Computed values

## an isolated pair of neutral Tc and Rh atoms, lowest electronic state found, relative to the separate atoms
scalar-relativistic CCSD(T) results
remark: not checked against measurements
E$_{int}$ at R = 1.8 Å: -0.421 eV
E$_{int}$ at R = 2 Å: -2.118 eV

## an isolated pair of neutral Na and Pd atoms, lowest electronic state found, relative to the separate atoms
scalar-relativistic r2SCAN results
remark: not checked against measurements
E$_{int}$ at R = 1.8 Å: 1.399 eV
E$_{int}$ at R = 2 Å: -0.191 eV
E$_{int}$ at R = 2.2 Å: -0.948 eV

## isolated He⁰–Ar⁰ atom pair, lowest-energy electronic solution found, vs. two non-interacting atoms
scalar-relativistic Hartree-Fock results
remark: the same calculation in r2SCAN missed its lab check on noble gases' repulsion below 80 eV
E$_{int}$ at R = 0.05 Å: 7410.8 eV
E$_{int}$ at R = 0.07 Å: 4744.2 eV
E$_{int}$ at R = 0.1 Å: 2837.3 eV
E$_{int}$ at R = 0.125 Å: 2007.3 eV
E$_{int}$ at R = 0.15 Å: 1493.8 eV
E$_{int}$ at R = 0.2 Å: 922.4 eV

## an isolated pair of neutral Ca and Sc atoms, lowest electronic state found, relative to the separate atoms
scalar-relativistic CCSD(T) results
remark: not checked against measurements
E$_{int}$ at R = 0.7 Å: 331.5 eV
E$_{int}$ at R = 0.8 Å: 201.9 eV
E$_{int}$ at R = 0.9 Å: 128.7 eV
E$_{int}$ at R = 1 Å: 87.77 eV
E$_{int}$ at R = 1.1 Å: 60.74 eV
E$_{int}$ at R = 1.2 Å: 42.20 eV

## isolated O⁰–Mo⁰ atom pair, lowest-energy electronic solution found, vs. two non-interacting atoms
scalar-relativistic Hartree-Fock results
remark: not checked against measurements
E$_{int}$ at R = 0.45 Å: 928.5 eV
E$_{int}$ at R = 0.5 Å: 691.5 eV
E$_{int}$ at R = 0.6 Å: 391.6 eV
E$_{int}$ at R = 0.7 Å: 218.0 eV
E$_{int}$ at R = 0.8 Å: 120.7 eV
E$_{int}$ at R = 0.9 Å: 67.55 eV

## isolated Ag⁰–W⁰ atom pair, lowest-energy electronic solution found, vs. two non-interacting atoms
scalar-relativistic Hartree-Fock results
remark: not checked against measurements
E$_{int}$ at R = 0.9 Å: 411.8 eV
E$_{int}$ at R = 1 Å: 252.8 eV

## isolated Nb⁰–Lu⁰ atom pair, lowest-energy electronic solution found, vs. two non-interacting atoms
scalar-relativistic ωB97M-V results
remark: not checked against measurements
E$_{int}$ at R = 1.4 Å: 31.82 eV
E$_{int}$ at R = 1.5 Å: 19.17 eV
E$_{int}$ at R = 1.6 Å: 11.15 eV
E$_{int}$ at R = 1.8 Å: 3.182 eV
E$_{int}$ at R = 2 Å: 0.162 eV
E$_{int}$ at R = 2.2 Å: -0.913 eV

## isolated S⁰–Tl⁰ atom pair, lowest-energy electronic solution found, vs. two non-interacting atoms
scalar-relativistic CCSD(T) results
remark: not checked against measurements
E$_{int}$ at R = 0.5 Å: 1859.8 eV
E$_{int}$ at R = 0.6 Å: 1053.9 eV
E$_{int}$ at R = 0.7 Å: 632.1 eV
E$_{int}$ at R = 0.8 Å: 382.4 eV
E$_{int}$ at R = 0.9 Å: 234.8 eV

## isolated Cr⁰–Sn⁰ atom pair, lowest-energy electronic solution found, vs. two non-interacting atoms
scalar-relativistic LDA results
remark: not checked against measurements
E$_{int}$ at R = 1.3 Å: 43.64 eV
E$_{int}$ at R = 1.4 Å: 27.87 eV
E$_{int}$ at R = 1.5 Å: 17.47 eV
E$_{int}$ at R = 1.6 Å: 10.58 eV
E$_{int}$ at R = 1.8 Å: 3.073 eV
E$_{int}$ at R = 2 Å: -0.083 eV

## isolated He⁰–Bi⁰ atom pair, lowest-energy electronic solution found, vs. two non-interacting atoms
scalar-relativistic Hartree-Fock results
remark: not checked against measurements
E$_{int}$ at R = 0.1 Å: 10045.7 eV
E$_{int}$ at R = 0.125 Å: 6831.1 eV
E$_{int}$ at R = 0.15 Å: 4853.9 eV
E$_{int}$ at R = 0.2 Å: 2710.1 eV
E$_{int}$ at R = 0.25 Å: 1687.5 eV
E$_{int}$ at R = 0.3 Å: 1126.6 eV

## isolated Ge⁰–W⁰ atom pair, lowest-energy electronic solution found, vs. two non-interacting atoms
scalar-relativistic ωB97M-V results
remark: not checked against measurements
E$_{int}$ at R = 0.8 Å: 469.7 eV
E$_{int}$ at R = 0.9 Å: 285.5 eV

## isolated H⁰–Cd⁰ atom pair, lowest-energy electronic solution found, vs. two non-interacting atoms
scalar-relativistic MP2 results
remark: not checked against measurements
E$_{int}$ at R = 0.25 Å: 633.3 eV
E$_{int}$ at R = 0.3 Å: 431.9 eV
E$_{int}$ at R = 0.35 Å: 300.6 eV
E$_{int}$ at R = 0.4 Å: 212.3 eV
E$_{int}$ at R = 0.45 Å: 152.2 eV
E$_{int}$ at R = 0.5 Å: 110.9 eV

## isolated Co⁰–Br⁰ atom pair, lowest-energy electronic solution found, vs. two non-interacting atoms
scalar-relativistic ωB97M-V results
remark: not checked against measurements
E$_{int}$ at R = 2 Å: -2.677 eV

## an isolated pair of neutral K and Au atoms, lowest electronic state found, relative to the separate atoms
scalar-relativistic r2SCAN results
remark: not checked against measurements
E$_{int}$ at R = 0.3 Å: 8622.5 eV
E$_{int}$ at R = 0.35 Å: 5799.2 eV
E$_{int}$ at R = 0.4 Å: 4009.2 eV
E$_{int}$ at R = 0.45 Å: 2835.5 eV
E$_{int}$ at R = 0.5 Å: 2057.2 eV
E$_{int}$ at R = 0.6 Å: 1156.7 eV

## isolated Cl⁰–Ru⁰ atom pair, lowest-energy electronic solution found, vs. two non-interacting atoms
scalar-relativistic PBE0 results
remark: not checked against measurements
E$_{int}$ at R = 1.2 Å: 40.18 eV
E$_{int}$ at R = 1.3 Å: 24.76 eV
E$_{int}$ at R = 1.4 Å: 14.77 eV
E$_{int}$ at R = 1.5 Å: 8.017 eV
E$_{int}$ at R = 1.6 Å: 3.478 eV
E$_{int}$ at R = 1.8 Å: -1.312 eV

## isolated Zn⁰–Zn⁰ atom pair, lowest-energy electronic solution found, vs. two non-interacting atoms
scalar-relativistic CCSD(T) results
remark: not checked against measurements; less sure, as one determinant describes the pair poorly
E$_{int}$ at R = 0.9 Å: 168.1 eV